Computed values

compound  space group  system  method  remark  result
AgGa2Al5  No. 12  neutral antisite Ag on the Al sublattice (site 4 of 4), supercell of 32 atoms  HISS  -  density of states within about 0.4 eV of the Fermi level 0.288 states/eV per atom
orthorhombic SrCuO2  -  -  DFT (r2SCAN)  -  density of states within about 0.4 eV of the Fermi level 0.177 states/eV per atom
LaIrGe  P63/mmc  (11-20) surface, 4.3 Å film  r2SCAN+SOC  doubtful  density of states within about 0.2 eV of the Fermi level 0.502 states/eV per atom
Ca2Pt2Sn  Immm  -  r2SCAN+SOC  -  density of states within about 0.2 eV of the Fermi level 0.481 states/eV per atom
Zr4ZnInC2  No. 187  (11-20) surface, d_slab = 8.3 Å  DFT (r2SCAN)  -  work function 3.0 eV
Cd3InAlO6  R3m  neutral Cd vacancy (site 3 of 3), 33-atom cell, from the pure elements  DFT (r2SCAN)  -  formation energy 5.6 eV
AgCu6  No. 71  (110) surface, d_slab = 10.5 Å  SG4  -  density of states within about 0.2 eV of the Fermi level 0.332 states/eV per atom
Mg2Cd4TeSe5  No. 1  -  hybrid DFT (HSE06)  -  volume 29 Å³ per atom
Ba2LuTaO6  Fm-3m  W substituting for Ta, 1 in 4  hybrid DFT (HSE06)  doubtful: it includes the strain energy of another functional's geometry  substitution energy 3.9 eV
β1-Cu3Al  No. 225  Bi substitutional on Al, Bi doping level: 6.25%  DFT (r2SCAN)  doubtful  density of states within about 0.4 eV of the Fermi level 0.232 states/eV per atom
La4Sn2O  No. 11  neutral O vacancy, supercell of 28 atoms  DFT (r2SCAN)  -  density of states within about 0.4 eV of the Fermi level 0.782 states/eV per atom
ZrMo2ReS8  No. 25  Bi substitutional on Mo (site 2 of 2), substituted fraction x = 1/4  vdW-DF-cx  doubtful: it includes the strain energy of another functional's geometry  substitution energy 4.4 eV
InAl4N2P3  R3m  (11-20) surface, 5.5 Å film  hybrid DFT (HSE06)  -  ionization potential 5.8 eV
columbite titania  -  K substitutional on Ti, substituted fraction x = 1/8  DFT (PBEsol)  -  net spin moment of the cell 1 μB; largest spin moment on one atom 0.626 μB
MoOBr4  I4  neutral Br interstitial, 30-atom cell  r2SCAN+rVV10  -  net spin moment of the cell 1 μB
Li5PS  No. 123  neutral P vacancy, 56-atom supercell, referenced to the pure elements  MACE-MPA-0 (machine-learned potential)  -  formation energy 3.2 eV